Ti₂PaScO₈ [I4̄] / r2SCAN + SOC / valence spin splitting 200 meV / conduction spin splitting 170 meV
C₁₈H₁₀S₂ [P2₁/c] / r2SCAN + SOC / valence spin splitting 0.00 meV / valence spin splitting coefficient α 0.00 eV Å / conduction spin splitting 0.00 meV / conduction spin splitting coefficient α 0.00 eV Å
AlGaBaTe₄ [P4/nbm] / r2SCAN + SOC / valence spin splitting 0.00 meV / valence spin splitting coefficient α 0.00 eV Å / conduction spin splitting 0.00 meV / conduction spin splitting coefficient α 0.00 eV Å
RhAlF₆ [R3̄] / r2SCAN + SOC / valence spin splitting 0.00 meV / valence spin splitting coefficient α 0.00 eV Å / conduction spin splitting 0.00 meV / conduction spin splitting coefficient α 0.00 eV Å
ThAg₂Na₂Te₄ [C2/m] / r2SCAN + SOC / valence spin splitting 0.00 meV / valence spin splitting coefficient α 0.00 eV Å / conduction spin splitting 0.00 meV / conduction spin splitting coefficient α 0.00 eV Å
AgCuS [Pnma] / r2SCAN + SOC / valence spin splitting 0.00 meV / valence spin splitting coefficient α 0.00 eV Å / conduction spin splitting 0.00 meV / conduction spin splitting coefficient α 0.00 eV Å
Mo₂Sb₂O₁₁ [R3̄m] / r2SCAN + SOC / valence spin splitting 0.00 meV / valence spin splitting coefficient α 0.00 eV Å / conduction spin splitting 0.00 meV / conduction spin splitting coefficient α 0.00 eV Å
Ba2CaV2O8 [R-3m] / r2SCAN + SOC / valence spin splitting 0.00 meV / valence spin splitting coefficient α 0.00 eV Å / conduction spin splitting 0.00 meV / conduction spin splitting coefficient α 0.00 eV Å
LaP5 [P21/m] / r2SCAN + SOC / valence spin splitting 0.00 meV / valence spin splitting coefficient α 0.00 eV Å / conduction spin splitting 0.00 meV / conduction spin splitting coefficient α 0.00 eV Å
C₂H₇NS [Cc] / r2SCAN + SOC / valence spin splitting 0.00 meV / valence spin splitting coefficient α 0.05 eV Å / conduction spin splitting 1 meV
C₁₀H₁₂CdN₂O₈S₂ [P2₁/c] / r2SCAN + SOC / valence spin splitting 0.00 meV / valence spin splitting coefficient α 0.00 eV Å / conduction spin splitting 0.00 meV / conduction spin splitting coefficient α 0.00 eV Å
ThTlF₅ [P2₁/c] / r2SCAN + SOC / valence spin splitting 0.00 meV / valence spin splitting coefficient α 0.00 eV Å / conduction spin splitting 0.00 meV / conduction spin splitting coefficient α 0.00 eV Å
α-La₂S₃ / r2SCAN + SOC / valence spin splitting 0.00 meV / valence spin splitting coefficient α 0.00 eV Å / conduction spin splitting 0.00 meV / conduction spin splitting coefficient α 0.00 eV Å
KTl2InCl6 [R-3] / r2SCAN + SOC / valence spin splitting 0.00 meV / valence spin splitting coefficient α 0.00 eV Å / conduction spin splitting 0.00 meV / conduction spin splitting coefficient α 0.00 eV Å
Zr₂BeSrN₄ [Cmcm] / r2SCAN + SOC / valence spin splitting 0.00 meV / valence spin splitting coefficient α 0.00 eV Å / conduction spin splitting 0.00 meV / conduction spin splitting coefficient α 0.00 eV Å
CsAgCu2Cl4 [I222] / r2SCAN + SOC / valence spin splitting 2 meV / conduction spin splitting 0.00 meV